crystal & system & functional & remark & result \\
\hline
a-Ga2O3 & reaction Ga-O + HBr → Ga-Br + H-O of one molecule with one Ga-O bond, product, from one representative scissile bond (1.84 Å) with the attacked Ga centre bound to 4 O and the leaving-group O bound to 3 Ga at 114° and 114° to the scissile bond & r2SCAN+rVV10 & a learned potential made the glass; other bonds change too; the molecule falls apart with no barrier; the attacked bond doesn't fully break & distance between the attacked Ga and the leaving O 1.85 angstrom; Ga–Br_mol distance at the attacked Ga 2.65 angstrom; interatomic distance between the reacting molecule's Br and the migrating H 2.93 angstrom; interatomic distance between the departing O and the migrating H 1.02 angstrom \\
a-InGaZnO4 & reaction Ga-O + HCl → Ga-Cl + H-O of one molecule with one Ga-O bond, at one 1.87 Å bond picked as typical, with the attacked Ga bonded to 5 O, and the leaving O to 1 Ga, 2 Zn and 1 In at angles of 103°, 106° and 131° to the bond, in the product & r2SCAN+rVV10 & a learned potential made the glass; other bonds change too; the molecule falls apart with no barrier; the attacked bond doesn't fully break & distance between the attacked Ga and the leaving O 2.01 angstrom; Ga–Cl_mol distance at the attacked Ga 2.27 angstrom; interatomic distance between the reacting molecule's Cl and the migrating H 3.71 angstrom; interatomic distance between the departing O and the migrating H 1.00 angstrom \\